First-principles data

amorphous In-Ga-Zn oxide (In:Ga:Zn = 2:1:2), O atom (bonded to 1 In, 1 Ga and 2 Zn at 1.97 to 2.16 Å), defect-free, quenched sample 6 | r2SCAN with semicore states (remark: such values missed their lab check; a learned potential made the glass) | nuclear quadrupole coupling constant C_Q of ¹⁷O 2.87 MHz
amorphous In-Ga-Zn oxide (In:Ga:Zn = 5:1:6), O atom (bonded to 3 In and 1 Zn; 2.98 Å from the defect) at an O vacancy (charge 0; the missing O was bonded to 3 In and 1 Zn; nearest metals Zn at 1.6 Å, In at 2.1 Å, In at 2.3 Å, In at 2.8 Å and In at 2.9 Å) | LAK on r2SCAN geometries (remark: such values missed their lab check; a learned potential made the glass) | nuclear quadrupole coupling constant C_Q of ¹⁷O -2.14 MHz
amorphous In2O3, O atom (bonded to 3 In; 3.88 Å from the defect) at an O vacancy holding two H (charge +2; as one H on metal and a hydroxyl; the missing O was bonded to 4 In; nearest metals In at 2.0 Å, In at 2.3 Å, In at 2.4 Å, In at 2.9 Å and In at 4.0 Å) | r2SCAN (remark: such values missed their lab check; a learned potential made the glass) | nuclear quadrupole coupling constant C_Q of ¹⁷O 5.34 MHz | η (EFG) 0.62
non-crystalline In-Ga oxide of metal composition In:Ga = 1:5, O atom (bonded to 1 In and 2 Ga at 1.85 to 2.17 Å), pristine, quenched model 5 | r2SCAN with semicore states (remark: such values missed their lab check; a learned potential made the glass) | nuclear quadrupole coupling constant C_Q of ¹⁷O 6.25 MHz
amorphous 3:2:1 indium-gallium-zinc oxide, O atom (bonded to 4 In at 2.14 to 2.23 Å), pristine, quenched model 3 | r2SCAN with semicore states (remark: such values missed their lab check; a learned potential made the glass) | nuclear quadrupole coupling constant C_Q of ¹⁷O -1.56 MHz
amorphous Ga2O3, O atom (bonded to 3 Ga at 1.86 to 1.90 Å) (the lower in coupling of 2 such), pristine, quenched model 8 | LAK on r2SCAN geometries (remark: such values missed their lab check; a learned potential made the glass) | nuclear quadrupole coupling constant C_Q of ¹⁷O 4.92 MHz
amorphous In-Ga oxide (In:Ga = 2:1), O atom (bonded to 2 In and 2 Ga; 3.54 Å from the defect) at interstitial H (charge -1; as H on metal; nearest metals In at 1.8 Å, In at 2.0 Å, In at 2.1 Å, Ga at 3.2 Å and In at 3.5 Å) | r2SCAN (remark: such values missed their lab check; a learned potential made the glass; usually not the lowest form at this charge) | nuclear quadrupole coupling constant C_Q of ¹⁷O 3.20 MHz | η (EFG) 0.18
non-crystalline Ga-Zn oxide of metal composition Ga:Zn = 1:1, O atom (bonded to 2 Ga and 1 Zn; 3.20 Å from the defect) at an O vacancy (charge 0; the missing O was bonded to 2 Ga and 1 Zn; nearest metals Ga at 1.5 Å, Ga at 1.7 Å, Zn at 2.5 Å, Ga at 3.5 Å and Ga at 3.8 Å) | r2SCAN (remark: such values missed their lab check; a learned potential made the glass) | nuclear quadrupole coupling constant C_Q of ¹⁷O 4.00 MHz | η (EFG) 0.89